First-principles data

According to DFT (LDA), a sheet of SnSe (+1.5% biaxial strain in its plane) has a frequency of the lowest Γ-point optical mode (negative values denote imaginary frequencies) of 36.29 1/cm.
According to DFT-PBEsol, Cs2 Hf1 O3 in Cmcm, #63 has a frequency of the lowest Γ-point optical mode (negative values denote imaginary frequencies) of 36.71 1/cm, an average electronic part of the relative permittivity of 3.598 and a direction-averaged n(0) of 1.897.
At the DFT-PBEsol level, In1 Te4 Ti2 in P2/m, #10 (same cell size and shape as Zr₂InTe₄) shows a K_0 of 20 GPa.
At the rev-vdW-DF2 level, As1 I1 Te1 in P3m1, #156 (remark: doubtful: two programs disagree under rev-vdW-DF2) shows a conduction-band effective mass of 0.57 m₀.